formula & space group & method & result \\
\hline
C7H7BrO & P21 & r2SCAN+rVV10 & C11 16.1 GPa; C12 11.7 GPa; C13 8.9 GPa; C22 21.8 GPa; C23 10.1 GPa; C33 18.7 GPa \\
SnHgSe & R3m & r2SCAN+rVV10 & Bader volume averaged over Hg sites 42.4 Å³; Bader volume averaged over Sn sites 30.8 Å³; Bader volume averaged over Se sites 32.3 Å³ \\
ZnC6H2O4N2·2H2O & P-1 & hybrid DFT (HSE06) & calculated bandgap 3.61 eV \\
W2Rb2O7 & Pbam & DFT (r2SCAN) & hole effective mass along c 1.1 mₑ \\